Simulation summary

We ran LDA on the (110) surface of MgTaRu2 in Fm-3m, no. 225 (film 4.4 angstroms in thickness) and found that its E_vac − EF is 4.67 eV.